DFT results

ZnTe [F-43m], vacancy of Zn next to interstitial H, in its lowest form at each charge | r2SCAN (remark: not checked against measurements) | lowest principal value of the elastic dipole (positive if it expands the crystal) (charge -1, Fermi level at the valence band top): -3.6 eV | middle principal value of the elastic dipole (positive if it expands the crystal) (charge -1, Fermi level at the valence band top): -1.8 eV | highest principal value of the elastic dipole (positive if it expands the crystal) (charge -1, Fermi level at the valence band top): -1.8 eV
bare Cu(100), ordered monolayer of the amine C6H7N (R-NH2 → RNH2*, R = phenyl), 4.51 molecules per nm², 2 per cell | r2SCAN+rVV10 on rev-vdW-DF2 geometries (remark: not checked against measurements) | work function of the uncoated surface: 4.65 eV
(Si, Ce):HfO2, antipolar orthorhombic Pbca, Si/(all cations) = 3.12%, Ce/(all cations) = 3.12%, 0 GPa, Hf30SiCeO64 quasirandom supercell, single configuration | HSE06 on r2SCAN+rVV10 geometries (remark: not checked against measurements) | highest filled level relative to the polar Pca21 phase's (aligned at the anions): 0.08 eV | lowest empty level relative to the polar Pca21 phase's (aligned at the anions): 0.09 eV
amorphous gallium-zinc oxide (1:5 Ga:Zn), Zn atom (bonded to 4 O; 3.24 Å from the defect) at interstitial H (charge -1; as a hydroxyl; nearest metals Zn at 2.3 Å, Zn at 2.4 Å, Zn at 2.6 Å, Ga at 2.6 Å and Zn at 2.6 Å) | HSE06 on r2SCAN geometries (remark: such values missed their lab check; a learned potential made the glass; metals trap two of the electrons, and in HSE06 such forms are almost never as stable as charge +1; includes a lasting rearrangement of the glass) | quadrupole coupling C_Q of ⁶⁷Zn: 15.6 MHz